{"formula": "Pt5Au", "sg": "Cmmm", "xc": "EAM (force field)", "volume [Å³ per atom]": 15.4}